Simulation summary

MgTaPt<sub>2</sub>, (110) film, about 12 Å thick, with Zn for the outermost Mg
functional: r2SCAN meta-GGA
work function φ: 4.75 eV

monoclinic Ti<sub>2</sub>MnSe<sub>3</sub>S<sub>3</sub> (Cm)
functional: r2SCAN+rVV10
mean atomic volume: 20.4 A^3/atom

trigonal Y<sub>3</sub>AsS<sub>2</sub> (P-3m1), (11-20) face, 7.9 Å film
functional: r2SCAN meta-GGA
mean nearest-neighbour distance: 2.732 Å
film thickness measured between the outermost atomic centers: 6.421 Å
smallest interatomic separation: 2.657 Å

CsMo3Te3, (10-10) film, about 9 Å thick, with K for the outermost Cs
functional: r2SCAN meta-GGA
remark: doubtful
work function φ: 3.26 eV